DFT results

[GW (G₀W₀@PBE)] ZrOS [#216]: calculated smallest direct gap = 2.078 eV
[optB88-vdW] strontium iron hafnium oxide (SrFe2HfO6) [#146], ε_biax = +1% in the (0001) plane: calculated smallest direct gap = 0.925 eV